InGa$_{2}$As$_{2}$Sb [P3m1] was studied in DFT (PBE), where its volume equals 27.9 A^3/atom.